Simulation summary

1. bixbyite In2O3 (Ia-3), Ir on In's site, on the In site with 6 O neighbours at a mean 2.18 Å, net spin 3 μB at charge +3 and 2 μB at charge +2: DD-r²SCAN ΔQ in the one-dimensional configuration coordinate diagram (+3/+2) 1.84 amu^½ Å, largest single-atom relaxation between charge states +3 and +2 0.11 Å
2. 4H-carborundum, pair made of phosphorus replacing silicon and a carbon vacancy (PSi–VC), C k site and Si k site, total magnetization 1 μB at defect charge +2 and 0 μB at +1, relaxed to a metastable local minimum at charge +1: HSE06 ΔQ in the one-dimensional configuration coordinate diagram (+2/+1) 1.21 amu^½ Å, largest single-atom relaxation between charge states +2 and +1 0.11 Å
3. wurtzite aluminium nitride, pair made of gallium replacing aluminum and an aluminum vacancy (GaAl–VAl), total spin moment of 3 μB in the 0 charge state and 2 μB in the -1 charge state: DD-r²SCAN ΔQ in the one-dimensional configuration coordinate diagram (0/-1) 1.20 amu^½ Å, largest single-atom relaxation between charge states 0 and -1 0.11 Å
4. rutile tin(IV) oxide, carbon replacing oxygen (CO), total spin moment of 0 μB in the 0 charge state and 1 μB in the -1 charge state: HSE06 (remark: one charge is never the lowest (negative U); a lower electronic state was found) ΔQ in the one-dimensional configuration coordinate diagram (0/-1) 1.97 amu^½ Å, largest single-atom relaxation between charge states 0 and -1 0.09 Å
5. HfZrO4 (Pc), Ga on Hf's site next to a vacancy of O, on the O site with 2 Hf + 1 Zr neighbours at a mean 2.11 Å, net spin 1 μB at charge -2 and 0 μB at charge -3: r2SCAN (remark: it has rearranged away from the named sites) ΔQ in the one-dimensional configuration coordinate diagram (-2/-3) 3.25 amu^½ Å, largest single-atom relaxation between charge states -2 and -3 0.30 Å
6. monoclinic HfO2 (P21/c), vacancy of O next to interstitial H, on the O site with 3 Hf neighbours at a mean 2.08 Å, net spin 0 μB at charge +3 and 1 μB at charge +2: HISS (remark: one charge is never the lowest (negative U); the pair isn't bound at some charges) ΔQ in the one-dimensional configuration coordinate diagram (+3/+2) 3.70 amu^½ Å, largest single-atom relaxation between charge states +3 and +2 0.23 Å
7. diamond (carbon), pair made of aluminum on a lattice site and an interstitial hydrogen atom (Al$_\text{C}$–H$_\text{i}$), total spin moment of 1 μB in the -1 charge state and 0 μB in the -2 charge state: r2SCAN (remark: the pair isn't bound at some charges) ΔQ in the one-dimensional configuration coordinate diagram (-1/-2) 0.49 amu^½ Å, largest single-atom relaxation between charge states -1 and -2 0.15 Å
8. wurtzite gallium mononitride, pair made of phosphorus replacing nitrogen and a gallium vacancy (PN–VGa), total spin moment of 1 μB in the 0 charge state and 0 μB in the -1 charge state: HISS (remark: the same atoms are lower as another defect; it has rearranged away from the named sites) ΔQ in the one-dimensional configuration coordinate diagram (0/-1) 10.08 amu^½ Å, largest single-atom relaxation between charge states 0 and -1 1.20 Å
9. beta-trisilicon tetranitride, pair made of hafnium replacing silicon and magnesium replacing silicon (HfSi–MgSi), total spin moment of 1 μB in the -1 charge state and 0 μB in the -2 charge state: HISS ΔQ in the one-dimensional configuration coordinate diagram (-1/-2) 1.46 amu^½ Å, largest single-atom relaxation between charge states -1 and -2 0.13 Å
10. α-quartz SiO2 (P3221), vacancy of Si next to interstitial H, net spin 1 μB at charge 0 and 0 μB at charge -1, in a metastable form at charge -1: r2SCAN ΔQ in the one-dimensional configuration coordinate diagram (0/-1) 4.02 amu^½ Å, largest single-atom relaxation between charge states 0 and -1 0.53 Å
11. InGaZnO4 (P2/m), Ga on Zn's site next to a vacancy of In, with its cations ordered, on the In site with 6 O neighbours at a mean 2.19 Å, net spin 1 μB at charge -1 and 0 μB at charge -2: HISS ΔQ in the one-dimensional configuration coordinate diagram (-1/-2) 3.14 amu^½ Å, largest single-atom relaxation between charge states -1 and -2 0.21 Å
12. baddeleyite (zirconium(IV) oxide), tantalum replacing zirconium (TaZr), total spin moment of 0 μB in the +1 charge state and 1 μB in the 0 charge state: HSE06 ΔQ in the one-dimensional configuration coordinate diagram (+1/0) 1.26 amu^½ Å, largest single-atom relaxation between charge states +1 and 0 0.11 Å